{"formula": "amorphous InGaZnO4", "case": "O atom (neighbours Zn at 1.97 Å (which has 4 O), Ga at 1.99 Å (5 O), In at 2.13 Å (5 O), Zn at 2.16 Å (5 O)), no defects, quench #2, broadening = 1 eV, energy calibrated to expt. ZnO peak", "xc": "r2SCAN with half a core hole", "remark": "such values missed their lab check; a learned potential made the glass", "O K-edge absorption onset at a cross section of 0.25 Mb [eV]": 531.60, "O K-edge XAS centroid (528–548 eV) [eV]": 538.72, "E_peak (O K-edge XAS, peak 1 of 2) [eV]": 533.3, "energy of the 2nd of 2 peaks in the O K-edge XANES [eV]": 535.8}